DFT results

1. AlN (space group P6_3mc), ordered substitutional alloy with Ca occupying 1/8 of the Al sites, wurtzite structure, neutral Al7CaN8 cell of symmetry Cm, in tension along [0001], other stresses relaxed: RPBE (remark: the cell distorts with no load, and only one orientation of that was followed) true tensile stress (at 1% tensile strain) 2.59 GPa, true tensile stress (at 2.5% tensile strain) 6.53 GPa, true tensile stress (at 5% tensile strain) 12.9 GPa, true tensile stress (at 7.5% tensile strain) 18.8 GPa, true tensile stress (at 8.8% tensile strain) 21.2 GPa, true tensile stress (at 10% tensile strain) 23.3 GPa